Calculated properties

r2SCAN+rVV10 on rescaled r2SCAN geometries run on Al3Sc intermetallic in Pm-3m, H trapped at a vacancy of Al, hydrogen with 1 Al and 2 Sc in its coordination shell (remark: not checked against measurements) finished: binding energy E_b between the vacancy and the H interstitial (zero-point vibrations omitted, positive if binding is favourable) = 0.65 eV, energy released when the vacancy captures an interstitial H atom (positive if exothermic, with r²SCAN zero-point correction) = 0.67 eV